Ba<sub>3</sub>Cu<sub>2</sub>Ga<sub>9</sub> (No. 71) by DFT (r2SCAN) -> principal EFG component V<sub>zz</sub> at the Cu site 1.23 ×10²¹ V/m², EFG asymmetry (Cu) 0.76, absolute value of the nuclear quadrupole coupling constant of copper 6.52 MHz, highest Cu NQR frequency 3.56 MHz